First-principles data

Zn grain-boundary diffusion in fcc Ir along the Σ5 (210)[001] symmetric tilt boundary / DFT (PBEsol) (remark: the same calculation in r2SCAN missed its lab check) / ΔE_seg (reference: most stable solute site in bulk Ir, negative = segregation favored): -0.24 eV